First-principles data

NaAuIn3Pb (space group Cmcm) by DFT (r2SCAN) -> theoretical band gap 0.0 eV
GaVO4 (gallium vanadate) (space group P-1) by r²SCAN+U -> theoretical band gap 3.5 eV
Ba2Zn(BO3)2 (space group C2/m) by hybrid DFT (HSE06) -> theoretical band gap 5.7 eV
NbCl5 (space group C2/m) by r²SCAN+rVV10 -> theoretical band gap 2.5 eV [experiment: band gap 2.7 eV]